First-principles data

Task: estimate the HSE06 result for tetragonal Ag5La4Sr [P4/mmm, #123].
Answer: calculated E_gap 0.00 eV

Q: What does GGA-PBEsol give for the (100) surface of Mg2Zn3S5 [Imm2] (5.8 Å film)?
A: The ionization potential is 6.06 eV.

Task: estimate the HSE06 result for a sheet of GeSe [R-3m] (3 layers).
Answer: electron effective mass m* 0.27 mₑ

Task: estimate the r²SCAN result for Bi replacing Sn (BiSn) (site 3 of 3) in monoclinic ordered SnSSe0.75Te0.25 [Cm, #8] (1 in 8).
Answer: ΔE_sub 0.97 eV

Task: estimate the HSE06 result for Pb substituting for Sn (next to 8 In and 4 Sn) in In4Sn5 [I4/mmm] (1 in 15) (remark: doubtful: it includes the strain energy of another functional's geometry).
Answer: ΔE_sub -0.12 eV

Q: What does rev-vdW-DF2 give for a neutral Ge vacancy in GeSiC2 [R3m] (28-atom cell, from the pure elements)?
A: The defect formation energy is 4.22 eV.

Q: What does r²SCAN give for tetragonal B2Mo2Ta [P4/mbm, #127]?
A: The a is 6.091 angstrom, the unit cell dimension c is 3.174 angstrom, the volumetric mass density is 11.13 g/cm^3, the mean NN distance is 2.208 angstrom and the average nearest-neighbor distance for boron atoms is 1.905 angstrom.

Task: estimate the HSE06 result for a tetragonal Ge2W(101) slab [I4/mmm, #139] (15.3 Å film) (remark: doubtful: it includes the strain energy of another functional's geometry).
Answer: surface energy γ 1.72 J m⁻²